Calculated properties

## cubic BAs in No. 216, Cr at an interstitial site, neutral, 1e20 defects/cm³
HSE06 (partly with r2SCAN force constants) + T-matrix and Boltzmann transport results
remark: the same calculation in r2SCAN missed its lab check; from a small supercell, whose images affect the defect strongly
κL at 200 K: 181 W/mK
κL at 400 K: 100 W/mK
κL at 600 K: 77.4 W/mK

## Al substituting for Ni at the Σ3 (111)[1-10] symmetric tilt grain boundary in CsCl-type NiAl, 3.52 solute atoms per nm²
LAK + Landauer transport results
remark: the same calculation in r2SCAN missed its lab check on pure metals' clean boundaries; may not be converged
added area-specific resistance vs. the undoped boundary: 0.218 fΩ m²
area-specific resistance: 0.936 fΩ m²
mean electron reflectance: 50.3 %
ballistic Landauer conductance per unit area: 0.5371 ×10¹⁵ S/m²

## atomic Cl adsorbed on Si-terminated MnP-type RhSi(011) (axes b < a < c)
detailed balance with unit sticking on RPBE//rev-vdW-DF2 results
remark: the same calculation in rev-vdW-DF2 missed its lab check on binding energies
base-10 logarithm of the desorption rate constant in s⁻¹ at 200 °C: -20.6
base-10 logarithm of the desorption rate constant in s⁻¹ at 300 °C: -14.5
base-10 logarithm of the desorption rate constant in s⁻¹ at 400 °C: -10.3

## hydroxylated monoclinic HfO2 (-111) facet with 2.3 terminal OH and 2.3 μ-OH groups per nm², C atom (bonded to F and 2 C, and to Hf of the surface) of intact adsorbed hexafluorobutadiene, coverage 0.76 per nm²
r2SCAN ΔSCF on r2SCAN+rVV10 geometries results
remark: not checked against measurements; a bond of the surface opens
core-level C 1s binding-energy shift (relative to C bonded to 2 C and F in gaseous C4F6): -3.30 eV
initial-state part of the C 1s shift (relative to C bonded to 2 C and F in gaseous C4F6): -1.66 eV
final-state (screening) part of the C 1s shift (relative to C bonded to 2 C and F in gaseous C4F6): -1.64 eV

## InGaZnO4 in the amorphous phase, Ga atom (bonded to 5 O at 1.83 to 2.09 Å), defect-free, quenched sample 8
HSE06 on r2SCAN geometries results
remark: such values missed their lab check; a learned potential made the glass
gallium-71 quadrupolar coupling C_Q: -12.0 MHz

## LuPtP in No. 187, r2SCAN structure
r2SCAN with spin–orbit coupling + Boltzmann transport with a constant relaxation time results
remark: the same calculation in r2SCAN missed its lab check on Hall coefficients for a constant mean free path; the lattice has imaginary phonons at 295 K in one or more functionals; a component's sign depends on the scattering that is assumed
295 K ordinary Hall coeff. (low field, B along a, − for electrons, + for holes): -0.034 ×10⁻¹⁰ m³/C
low-field ordinary Hall coefficient RH at 295 K for B ∥ c: 11.3 ×10⁻¹⁰ m³/C
ordinary ⟨RH⟩ (295 K, B → 0, orientation average): 3.73 ×10⁻¹⁰ m³/C

## methylated amorphous SiO2 with 2.8 × 10¹⁴ Si-CH3/cm² and 1.4 × 10¹⁴ OH/cm² (SiOCH model), reaction O-H* + hexyne → O-(hexyne·H)* (hexyne = 3-hexyne), 1.45 nm² cell
ωB97M-V//r2SCAN+rVV10 results
remark: not checked against measurements; one patch of a glass that a learned potential made; the slab may have a lower form
final-state energy with products adsorbed, relative to reactants at infinite separation: -1.62 eV

## aqueous-phase reaction [Cu(NH3)(H2O)4]²⁺ + NH3 → [Cu(NH3)2(H2O)4]²⁺
r2SCAN-D4/SMD//B3LYP-D4 with no outer waters results
remark: the same calculation in ωB97M-V/SMD missed its lab check; the method's mean absolute error on like measurements is 8.8 log units
common logarithm of the equilibrium binding constant at 25 °C: 8.4

## gas-phase ion-pair formation e⁻ + tBuCHO → CH3C(CH2)(CH3)CHO⁺ (rearranged) + H⁻ + e⁻, parent molecule: 2,2-dimethylpropanal
r2SCAN-D4//ωB97X-D3(BJ) results
remark: not checked against measurements
thermochemical threshold Eth(0 K): 10.05 eV

## amorphous In-Ga oxide (In:Ga = 1:2), In atom (neighbours O at 2.09, 2.12, 2.17, 2.22 and 2.31 Å; nearest metal Ga at 3.18 Å; 4.7 Å from the defect) at an O vacancy (charge +1; the missing O was bonded to 3 Ga; nearest metals Ga at 2.0 Å, Ga at 2.1 Å, Ga at 2.4 Å, Ga at 2.8 Å and Ga at 3.3 Å)
HSE06 on r2SCAN geometries results
remark: not checked against measurements; a learned potential made the glass; this method's Ga and In couplings were 30 to 70% too small in two measured radicals; the isotropic part lacks core polarization; this form is never the stable one in HSE06
isotropic part of the ¹¹⁵In hyperfine tensor: 116 MHz
smallest-magnitude eigenvalue of the In-115 hyperfine matrix: 114 MHz
intermediate-magnitude principal value of the ¹¹⁵In hyperfine tensor: 114 MHz
largest-magnitude principal value of the ¹¹⁵In hyperfine tensor: 120 MHz

## Zn substitutional at the In site of freestanding single-layer InSe
r2SCAN+rVV10 results
remark: a lower bound, as the guest's own compounds aren't counted; not checked against measurements
zero-charge defect formation energy, indium-rich growth conditions, bulk hcp Zn as reference phase: 0.93 eV
zero-charge defect formation energy, selenium-rich growth conditions, bulk hcp Zn as reference phase: -0.27 eV

## NH2/NH-terminated amorphous Si3N4 (4.3 NH2/nm², 4.3 NH/nm²), reaction [C5H7O2]* + Mo(C6H6)2 → [C5H7O2]Mo(C6H6)* + C6H6 at a full inhibitor layer of acetylacetone (enol) (bound by Hacac + NH2* → C5H7O2* + NH3; 3.4 per nm²), less one molecule per cell,, 1.16 nm² cell
optB88-vdW//r2SCAN+rVV10 results
remark: not checked against measurements; a structure isn't fully relaxed; from a constrained structure, not a true saddle; its edge-sharing tetrahedra may be unusually reactive; one patch of a glass that a learned potential made; the slab has a lower form
ETS − E(separated reactants): 0.29 eV